Calculated properties

crystal	symmetry	functional	magnetic moment per atom [μB/atom]
Co6BeSi12	Cm	r2SCAN	0.0